B-diniobium pentoxide (space group C2/c) was studied in r2SCAN, where its lattice thermal conductivity κa at 300 K from r2SCAN BTE calculations equals 6.76 W/m·K, its b-axis lattice thermal conductivity at 300 K from the Boltzmann transport equation with r2SCAN equals 7.35 W/m·K, its lattice contribution to the c-axis thermal conductivity at 300 K from Boltzmann transport theory at the r2SCAN level equals 7.67 W/m·K, its MFP below which phonons contribute 50% of κ_lat at 300 K (r²SCAN, BTE) equals 31.0 nm, its isotopically pure average lattice thermal conductivity at 300 K (r2SCAN, BTE) equals 7.06 W/m·K and its four-phonon contribution to the total scattering rate of heat-carrying phonons at 300 K (BTE, r2SCAN) equals 5.0 %. When Nb2O5 (amorphous) is measured, the thermal conductivity is 1 W/(m K) (film, 298 K, before heating, picosecond thermoreflectance). Within r2SCAN+rVV10, ZrSe2 (space group P-3m1) is found to have a lattice thermal conductivity κa at 300 K from r2SCAN BTE calculations of 10.99 W/m·K, a b-axis lattice thermal conductivity at 300 K from the Boltzmann transport equation with r2SCAN of 10.99 W/m·K, a lattice contribution to the c-axis thermal conductivity at 300 K from Boltzmann transport theory at the r2SCAN level of 2.21 W/m·K, a MFP below which phonons contribute 50% of κ_lat at 300 K (r²SCAN, BTE) of 52.7 nm, an isotopically pure average lattice thermal conductivity at 300 K (r2SCAN, BTE) of 8.20 W/m·K and a four-phonon contribution to the total scattering rate of heat-carrying phonons at 300 K (BTE, r2SCAN) of 7.0 %.